DFT results

When CsK₄I₅ in #71 is calculated with r²SCAN+rVV10, the Cs rms displacement from equilibrium along a, ⟨u_a²⟩^(1/2), at 298 K is 0.203 Å, the root mean square displacement (RMSD) of Cs along the crystallographic b axis at 298 K is 0.164 Å, the root-mean-square displacement of cesium along the c axis at 298 K is 0.188 Å, the K rms displacement from equilibrium along a, ⟨u_a²⟩^(1/2), at 298 K is 0.185 Å, the root mean square displacement (RMSD) of K along the crystallographic b axis at 298 K is 0.202 Å and the root-mean-square displacement of potassium along the c axis at 298 K is 0.186 Å.

We ran r²SCAN on AgAuIn₂O₄ in #187 and found that its root-mean-square displacement of silver along the c axis at 298 K is 0.078 Å, its Ag RMS displacement ⊥ c at 298 K is 0.140 Å, its root-mean-square displacement of gold along the c axis at 298 K is 0.077 Å, its Au RMS displacement ⊥ c at 298 K is 0.103 Å, its root-mean-square displacement of indium along the c axis at 298 K is 0.097 Å and its In RMS displacement ⊥ c at 298 K is 0.068 Å.

We ran r²SCAN+rVV10 on MgGaAlTe₂Se₂ in #1 and found that its Mg rms displacement from equilibrium along a, ⟨u_a²⟩^(1/2), at 298 K is 0.123 Å, its root mean square displacement (RMSD) of Mg along the crystallographic b axis at 298 K is 0.122 Å, its root-mean-square displacement of magnesium along the c axis at 298 K is 0.133 Å, its Ga rms displacement from equilibrium along a, ⟨u_a²⟩^(1/2), at 298 K is 0.113 Å, its root mean square displacement (RMSD) of Ga along the crystallographic b axis at 298 K is 0.111 Å and its root-mean-square displacement of gallium along the c axis at 298 K is 0.112 Å.

We ran r²SCAN on Cs₃AuSi₄ in #59 and found that its Si rms displacement from equilibrium along a, ⟨u_a²⟩^(1/2), at 298 K is 0.158 Å, its root mean square displacement (RMSD) of Si along the crystallographic b axis at 298 K is 0.156 Å and its root-mean-square displacement of silicon along the c axis at 298 K is 0.111 Å.

We ran r²SCAN+U on YTiO₃ in #9 and found that its O rms displacement from equilibrium along a, ⟨u_a²⟩^(1/2), at 298 K is 0.075 Å, its root mean square displacement (RMSD) of O along the crystallographic b axis at 298 K is 0.077 Å and its root-mean-square displacement of oxygen along the c axis at 298 K is 0.072 Å.

When ScInIrO₆ in #163 is calculated with r²SCAN, the root-mean-square displacement of oxygen along the c axis at 298 K is 0.082 Å and the O RMS displacement ⊥ c at 298 K is 0.075 Å.

We ran r²SCAN+rVV10 on SrCaZnSb2 in Cmc21 and found that its Sr rms displacement from equilibrium along a, ⟨u_a²⟩^(1/2), at 298 K is 0.105 Å, its root mean square displacement (RMSD) of Sr along the crystallographic b axis at 298 K is 0.100 Å, its root-mean-square displacement of strontium along the c axis at 298 K is 0.155 Å, its Ca rms displacement from equilibrium along a, ⟨u_a²⟩^(1/2), at 298 K is 0.098 Å, its root mean square displacement (RMSD) of Ca along the crystallographic b axis at 298 K is 0.117 Å and its root-mean-square displacement of calcium along the c axis at 298 K is 0.095 Å.

When Cu₂NiSiO₅ in #12 is calculated with r²SCAN+U, the Cu rms displacement from equilibrium along a, ⟨u_a²⟩^(1/2), at 298 K is 0.081 Å, the root mean square displacement (RMSD) of Cu along the crystallographic b axis at 298 K is 0.101 Å, the root-mean-square displacement of copper along the c axis at 298 K is 0.064 Å, the Ni rms displacement from equilibrium along a, ⟨u_a²⟩^(1/2), at 298 K is 0.071 Å, the root mean square displacement (RMSD) of Ni along the crystallographic b axis at 298 K is 0.068 Å and the root-mean-square displacement of nickel along the c axis at 298 K is 0.077 Å.

We ran r²SCAN on CaIr2O6 in P-31m and found that its root-mean-square displacement of calcium along the c axis at 298 K is 0.080 Å, its Ca RMS displacement ⊥ c at 298 K is 0.089 Å, its root-mean-square displacement of iridium along the c axis at 298 K is 0.080 Å, its Ir RMS displacement ⊥ c at 298 K is 0.062 Å, its root-mean-square displacement of oxygen along the c axis at 298 K is 0.097 Å and its O RMS displacement ⊥ c at 298 K is 0.084 Å.

We ran r²SCAN+U on K₆Na₂MnW₆O₂₄·12H₂O in #166 and found that its root-mean-square displacement of potassium along the c axis at 298 K is 0.134 Å, its K RMS displacement ⊥ c at 298 K is 0.147 Å, its root-mean-square displacement of sodium along the c axis at 298 K is 0.157 Å, its Na RMS displacement ⊥ c at 298 K is 0.134 Å, its root-mean-square displacement of manganese along the c axis at 298 K is 0.094 Å and its Mn RMS displacement ⊥ c at 298 K is 0.089 Å.

We ran r²SCAN on BaFeN₂ in #64 and found that its Ba rms displacement from equilibrium along a, ⟨u_a²⟩^(1/2), at 298 K is 0.100 Å, its root mean square displacement (RMSD) of Ba along the crystallographic b axis at 298 K is 0.097 Å, its root-mean-square displacement of barium along the c axis at 298 K is 0.092 Å, its Fe rms displacement from equilibrium along a, ⟨u_a²⟩^(1/2), at 298 K is 0.078 Å, its root mean square displacement (RMSD) of Fe along the crystallographic b axis at 298 K is 0.084 Å and its root-mean-square displacement of iron along the c axis at 298 K is 0.076 Å.

When Sr₂Co(SeO₃)₃ in #2 is calculated with r²SCAN+U, the Sr rms displacement from equilibrium along a, ⟨u_a²⟩^(1/2), at 298 K is 0.109 Å, the root mean square displacement (RMSD) of Sr along the crystallographic b axis at 298 K is 0.103 Å, the root-mean-square displacement of strontium along the c axis at 298 K is 0.095 Å, the Co rms displacement from equilibrium along a, ⟨u_a²⟩^(1/2), at 298 K is 0.094 Å, the root mean square displacement (RMSD) of Co along the crystallographic b axis at 298 K is 0.096 Å and the root-mean-square displacement of cobalt along the c axis at 298 K is 0.094 Å.

We ran r²SCAN on KBaPO₄ in #62 and found that its P rms displacement from equilibrium along a, ⟨u_a²⟩^(1/2), at 298 K is 0.085 Å, its root mean square displacement (RMSD) of P along the crystallographic b axis at 298 K is 0.079 Å, its root-mean-square displacement of phosphorus along the c axis at 298 K is 0.079 Å, its O rms displacement from equilibrium along a, ⟨u_a²⟩^(1/2), at 298 K is 0.113 Å, its root mean square displacement (RMSD) of O along the crystallographic b axis at 298 K is 0.116 Å and its root-mean-square displacement of oxygen along the c axis at 298 K is 0.114 Å.

When sphene (CaTiSiO₅) in #15 is calculated with r²SCAN, the Ca rms displacement from equilibrium along a, ⟨u_a²⟩^(1/2), at 298 K is 0.104 Å, the root mean square displacement (RMSD) of Ca along the crystallographic b axis at 298 K is 0.068 Å, the root-mean-square displacement of calcium along the c axis at 298 K is 0.150 Å, the Ti rms displacement from equilibrium along a, ⟨u_a²⟩^(1/2), at 298 K is 0.067 Å, the root mean square displacement (RMSD) of Ti along the crystallographic b axis at 298 K is 0.071 Å and the root-mean-square displacement of titanium along the c axis at 298 K is 0.077 Å.

When InAsO₄ in #62 is calculated with r²SCAN, the O rms displacement from equilibrium along a, ⟨u_a²⟩^(1/2), at 298 K is 0.098 Å, the root mean square displacement (RMSD) of O along the crystallographic b axis at 298 K is 0.086 Å and the root-mean-square displacement of oxygen along the c axis at 298 K is 0.099 Å.

We ran r²SCAN on Ba₃ZnB₅O₁₀(PO₄) in #31 and found that its O rms displacement from equilibrium along a, ⟨u_a²⟩^(1/2), at 298 K is 0.088 Å, its root mean square displacement (RMSD) of O along the crystallographic b axis at 298 K is 0.095 Å and its root-mean-square displacement of oxygen along the c axis at 298 K is 0.097 Å.

When BaCaVO(PO₄)₂ in #14 is calculated with r²SCAN+U, the V rms displacement from equilibrium along a, ⟨u_a²⟩^(1/2), at 298 K is 0.071 Å, the root mean square displacement (RMSD) of V along the crystallographic b axis at 298 K is 0.069 Å, the root-mean-square displacement of vanadium along the c axis at 298 K is 0.081 Å, the P rms displacement from equilibrium along a, ⟨u_a²⟩^(1/2), at 298 K is 0.080 Å, the root mean square displacement (RMSD) of P along the crystallographic b axis at 298 K is 0.072 Å and the root-mean-square displacement of phosphorus along the c axis at 298 K is 0.079 Å.

When LaYS₃ in #11 is calculated with r²SCAN, the La rms displacement from equilibrium along a, ⟨u_a²⟩^(1/2), at 298 K is 0.095 Å, the root mean square displacement (RMSD) of La along the crystallographic b axis at 298 K is 0.075 Å, the root-mean-square displacement of lanthanum along the c axis at 298 K is 0.086 Å, the Y rms displacement from equilibrium along a, ⟨u_a²⟩^(1/2), at 298 K is 0.087 Å, the root mean square displacement (RMSD) of Y along the crystallographic b axis at 298 K is 0.080 Å and the root-mean-square displacement of yttrium along the c axis at 298 K is 0.089 Å.

When Y₂SiO₄S in #57 is calculated with r²SCAN, the O rms displacement from equilibrium along a, ⟨u_a²⟩^(1/2), at 298 K is 0.075 Å, the root mean square displacement (RMSD) of O along the crystallographic b axis at 298 K is 0.076 Å, the root-mean-square displacement of oxygen along the c axis at 298 K is 0.077 Å, the S rms displacement from equilibrium along a, ⟨u_a²⟩^(1/2), at 298 K is 0.093 Å, the root mean square displacement (RMSD) of S along the crystallographic b axis at 298 K is 0.103 Å and the root-mean-square displacement of sulfur along the c axis at 298 K is 0.079 Å.

When SrScO(BO3) in Pnma is calculated with r²SCAN, the B rms displacement from equilibrium along a, ⟨u_a²⟩^(1/2), at 298 K is 0.070 Å, the root mean square displacement (RMSD) of B along the crystallographic b axis at 298 K is 0.080 Å, the root-mean-square displacement of boron along the c axis at 298 K is 0.071 Å, the O rms displacement from equilibrium along a, ⟨u_a²⟩^(1/2), at 298 K is 0.077 Å, the root mean square displacement (RMSD) of O along the crystallographic b axis at 298 K is 0.098 Å and the root-mean-square displacement of oxygen along the c axis at 298 K is 0.081 Å.

We ran r²SCAN on Ca₂PbO₄ in #55 and found that its O rms displacement from equilibrium along a, ⟨u_a²⟩^(1/2), at 298 K is 0.080 Å, its root mean square displacement (RMSD) of O along the crystallographic b axis at 298 K is 0.087 Å and its root-mean-square displacement of oxygen along the c axis at 298 K is 0.081 Å.

When YbAuIn in #189 is calculated with r²SCAN, the root-mean-square displacement of ytterbium along the c axis at 298 K is 0.098 Å, the Yb RMS displacement ⊥ c at 298 K is 0.100 Å, the root-mean-square displacement of gold along the c axis at 298 K is 0.105 Å, the Au RMS displacement ⊥ c at 298 K is 0.099 Å, the root-mean-square displacement of indium along the c axis at 298 K is 0.109 Å and the In RMS displacement ⊥ c at 298 K is 0.095 Å.

We ran r²SCAN+rVV10 on NH₄Gd(C₂O₄)₂·H₂O in #13 and found that its O rms displacement from equilibrium along a, ⟨u_a²⟩^(1/2), at 298 K is 0.156 Å, its root mean square displacement (RMSD) of O along the crystallographic b axis at 298 K is 0.133 Å and its root-mean-square displacement of oxygen along the c axis at 298 K is 0.154 Å.

We ran r²SCAN+rVV10 on CuGaTeSe in Cc and found that its Cu rms displacement from equilibrium along a, ⟨u_a²⟩^(1/2), at 298 K is 0.124 Å, its root mean square displacement (RMSD) of Cu along the crystallographic b axis at 298 K is 0.126 Å, its root-mean-square displacement of copper along the c axis at 298 K is 0.123 Å, its Ga rms displacement from equilibrium along a, ⟨u_a²⟩^(1/2), at 298 K is 0.103 Å, its root mean square displacement (RMSD) of Ga along the crystallographic b axis at 298 K is 0.105 Å and its root-mean-square displacement of gallium along the c axis at 298 K is 0.102 Å.